Simulation summary

Heusler InPt₂Sc
functional: mBEEF
volume: 17.3 Å³ per atom

AsGa₃P₂ (C222)
functional: HSE06 hybrid DFT
volume: 21.2 Å³ per atom

calcium lanthanum yttrium nitride Ca₄LaYN₄ (P2/m)
functional: HSE06 hybrid DFT
volume: 21.1 Å³ per atom

Au₂CuIn₃Ni₃Pd₃ (P-1)
functional: HSE06 hybrid DFT
volume: 15.2 Å³ per atom

HfO₅TeTiZr (P1)
functional: r2SCAN+D3(BJ)
volume: 17.1 Å³ per atom

gallium aluminum bismuth antimonide Ga₃Al₂Bi₃Sb₂ (C2), (001) plane strained biaxially by +2.4%
functional: BEEF-vdW
volume: 33.8 Å³ per atom

Cs2KMoBrF5 (I4mm), -3% biaxial strain in the (001) plane
functional: r2SCAN+D3(BJ)-ATM
volume: 23.1 Å³ per atom

BaSrZn intermetallic (F-43m)
functional: r2SCAN meta-GGA
volume: 42.6 Å³ per atom